With r2SCAN+D3(BJ), we obtain for HfSnS4 in P3m1 a B0 of 38 GPa.
With DFT-PBE, we obtain for ordered Sc0.5Al0.5N in P3m1 a B0 of 159 GPa.
Calculations on BC8 silicon with DFT-PBE yield a B0 of 82 GPa. When it is measured, the bulk modulus is 117 GPa (Si-III (bc8), pressure derivative fixed at 5, compression).
With PBE+D3, we obtain for β-silicon carbide a B0 of 218 GPa. When it is measured, the bulk modulus is 220 GPa (β).
With PET-MAD-S 1.6 (machine-learned potential), we obtain for ordered CdS0.4Se0.4Te0.2 in I4mm a B0 of 57 GPa.
Calculations on O6 Te1 W1 in P21 with PET-OMat-S (machine-learned potential) yield a B0 of 123 GPa.
With PET-OMAD-S+D3(BJ) (machine-learned potential), we obtain for ordered Ta0.25Nb0.75P in Cc (Cc atomic arrangement with 50% mixed pairs) a B0 of 199 GPa.
With DFT-PBE, we obtain for wurtzite cadmium sulphide a B0 of 54 GPa. In experiments on it, the bulk modulus is 61.5 GPa.
With SevenNet-0 (machine-learned potential), we obtain for ordered In0.5Ga0.5Sb in Ima2 a B0 of 37 GPa.
With DFT-PBE, we obtain for wurtzite CdSe in P63mc a B0 of 45 GPa. As measured, it has a bulk modulus of 53 GPa.
With PET-OMat-S (machine-learned potential), we obtain for Fe1 Mn1 O6 Y2 in P-6m2 (remark: not the ground state) a B0 of 156 GPa.
Calculations on ordered Si0.5Ge0.5 in Cm with DFT-PBE yield a B0 of 74 GPa.
With PET-OMAD-S (machine-learned potential), we obtain for Zn5S3SeTe in C2221 a B0 of 67 GPa.
With DFT-PBEsol, we obtain for SnZrO3 in Pm-3m a B0 of 171 GPa.
Calculations on Cd6S5Te in P3m1 with DFT-PBEsol yield a B0 of 57 GPa.
Calculations on hexagonal-diamond germanium with Tersoff (force field) yield a B0 of 76 GPa. In experiments on Ge (phase not stated), the bulk modulus is 76.8 GPa (single crystal, 73 K, from single-crystal stiffnesses).
Calculations on Au1 Cu1 Sn2 in Pmma with DFT-PBEsol yield a B0 of 90 GPa.
With DFT (LDA), we obtain for Al2 As1 Ga1 Sb2 in P3m1 a B0 of 61 GPa.
Calculations on elemental silver in Fm-3m with GFN1-xTB (tight binding) yield a B0 of 112 GPa. In experiments on it, the bulk modulus is 104 GPa (300 K).
With SevenNet-l3i5 (machine-learned potential), we obtain for Ba1 C2 Cd1 Cl2 N2 S2 in Pm a B0 of 10 GPa.
Calculations on In2AlP2As in P3m1 with PET-MAD-S 1.6 (machine-learned potential) yield a B0 of 66 GPa.
Calculations on Hf1 N3 Zr2 in P-3m1 with PET-OMat-S (machine-learned potential) yield a B0 of 234 GPa.
Calculations on W in Im-3m with LAK yield a B0 of 307 GPa. In the lab, it shows a bulk modulus of 311 GPa (bcc).
With MACE-MPA-0 (machine-learned potential), we obtain for iridium monosilicide in P213 a B0 of 285 GPa.